{"formula": "InAl3P2SbAs", "sg": "Cm, no. 8", "case": "-1% biaxial strain parallel to (100)", "xc": "r²SCAN", "atomic volume [Å³/atom]": 24.0}
{"formula": "CaRuO4", "sg": "I41/amd, no. 141", "case": "-3% biaxial strain parallel to (001)", "xc": "PBEsol+DMFT", "maximum dynamically screened moment of a d shell in the paramagnetic state [μ_B]": 1.243, "largest equal-time local magnetic moment of any d shell [μ_B]": 1.935}
{"formula": "scheelite SrWO4", "sg": "I41/a, no. 88", "xc": "HSE", "calculated minimum direct band gap [eV]": 6.087}
{"formula": "Rb2TeSeS4", "sg": "P1, no. 1", "case": "+2.4% [001] uniaxial strain, lateral dimensions fixed", "xc": "HSE", "electron effective mass m* [m_e]": 0.82}
{"formula": "Y2NiAl4Ge2", "sg": "I4/mmm", "case": "-3.6% biaxial strain in the (110) plane", "xc": "HSE", "calculated electronic band gap [eV]": 0.00}
{"formula": "CuTePSe", "sg": "R3m, no. 160", "xc": "r²SCAN", "cell length a [Å]": 4.343, "unit-cell edge length c [Å]": 17.80, "crystallographic density Dx [g cm⁻³]": 5.160, "average nearest-neighbor distance [Å]": 2.444}
{"formula": "Fr2PtF5", "sg": "P4/mmm, no. 123", "xc": "mTASK", "near-Fermi-level density of states (DOS, window half-width ≈ 0.2 eV) [states/eV per atom]": 0.057}
{"formula": "PtAg", "sg": "Pmmn, no. 59", "xc": "PET-OMAD-S (machine-learned potential)", "enthalpy of formation [eV/atom]": 0.01}